Compound  Space group  Case  Method  sum of Hf atomic spin populations [electrons]  sum of Li atomic spin populations [electrons]  sum of Lu atomic spin populations [electrons]  sum of O atomic spin populations [electrons]
monoclinic HfO2  P21/c  Lu on Hf's site next to interstitial Li, charge +1, spin 1/2, about C1 symmetry  PBEsol on HSE06 geometries  -0.04  0.00  0.01  1.03